{"compound": "ordered Hf0.5Zr0.5O2", "space_group": "Pc", "system": "Fe atom occupying a Hf lattice site, spin magnetic moments of 5 and 6 μB in charge states +1 and 0, respectively", "method": "HSE06", "remark": "the same atoms are lower as another defect; the spin is unsure; such energies were too low in their lab check", "vertical emission energy for recombination of a conduction band electron with the defect in charge state +1 [eV]": 3.64}
{"compound": "zinc-blende GaAs", "space_group": "F-43m", "system": "interstitial Fe, net spin 4 μB at charge +2 and 3 μB at charge +1, in a metastable form at charge +2", "method": "HSE06", "remark": "such energies were too low in their lab check", "vertical emission energy for recombination of a conduction band electron with the defect in charge state +2 [eV]": 1.21, "optical ionization energy (vertical) for hole detrapping from charge +2 [eV]": 0.14}
{"compound": "3C-carborundum", "space_group": "F-43m", "system": "W atom occupying a Si lattice site, spin magnetic moments of 1 and 2 μB in charge states +1 and 0, respectively", "method": "r2SCAN", "remark": "such energies were too low in their lab check", "vertical emission energy for recombination of a conduction band electron with the defect in charge state +1 [eV]": 0.07, "vertical defect-to-conduction-band transition energy, initial charge 0 [eV]": 0.63, "vertical emission energy for radiative capture of a hole by the defect in charge state 0 [eV]": 1.09, "optical ionization energy (vertical) for hole detrapping from charge +1 [eV]": 1.66}
{"compound": "anatase (titanium(IV) oxide)", "system": "Sc atom occupying a Ti lattice site, spin magnetic moments of 0 and 1 μB in charge states +1 and 0, respectively", "method": "HSE06", "remark": "the same atoms are lower as another defect; the spin is unsure; may be a broken-symmetry spin state; such energies were too low in their lab check", "vertical emission energy for recombination of a conduction band electron with the defect in charge state +1 [eV]": 1.52}
{"compound": "α-aluminum(III) oxide", "system": "defect pair of an O-site vacancy and a C atom occupying an Al lattice site, spin magnetic moments of 2 and 1 μB in charge states -1 and -2, respectively", "method": "DD-r2SCAN", "remark": "the same atoms are lower as another defect; it has rearranged away from the named sites; such values missed their lab check", "vertical emission energy for recombination of a conduction band electron with the defect in charge state -1 [eV]": 2.44, "vertical defect-to-conduction-band transition energy, initial charge -2 [eV]": 6.26, "vertical emission energy for radiative capture of a hole by the defect in charge state -2 [eV]": 3.89, "optical ionization energy (vertical) for hole detrapping from charge -1 [eV]": 7.71}
{"compound": "monoclinic HfO2", "space_group": "P21/c", "system": "Nb on Hf's site next to interstitial H, net spin 0 μB at charge +2 and 1 μB at charge +1, in a metastable form at charge +1", "method": "HSE06", "remark": "the pair isn't bound at some charges; such energies were too low in their lab check", "vertical emission energy for recombination of a conduction band electron with the defect in charge state +2 [eV]": 1.22, "vertical defect-to-conduction-band transition energy, initial charge +1 [eV]": 3.06}
{"compound": "wurtzite ZnO", "space_group": "P63mc", "system": "N on O's site next to a vacancy of Zn, net spin 1 μB at charge 0 and 2 μB at charge -1, in a metastable form at charge 0", "method": "DD-r2SCAN", "remark": "one charge is never the lowest (negative U); may be a broken-symmetry spin state; such values missed their lab check", "vertical emission energy for recombination of a conduction band electron with the defect in charge state 0 [eV]": 1.13, "vertical defect-to-conduction-band transition energy, initial charge -1 [eV]": 2.87, "vertical emission energy for radiative capture of a hole by the defect in charge state -1 [eV]": 0.48, "optical ionization energy (vertical) for hole detrapping from charge 0 [eV]": 2.22}
{"compound": "β-trisilicon tetranitride", "system": "defect pair of a N-site vacancy and a C atom occupying a Si lattice site, nitrogen site having 3 silicon neighbours, mean distance 1.74 Å, excess of spin-up over spin-down worth 1 μB at charge 0 and 0 μB at charge -1, charge 0 relaxed to a metastable form", "method": "HSE06", "remark": "such energies were too low in their lab check", "vertical emission energy for recombination of a conduction band electron with the defect in charge state 0 [eV]": 1.22, "vertical defect-to-conduction-band transition energy, initial charge -1 [eV]": 3.38, "vertical emission energy for radiative capture of a hole by the defect in charge state -1 [eV]": 2.39, "optical ionization energy (vertical) for hole detrapping from charge 0 [eV]": 4.54}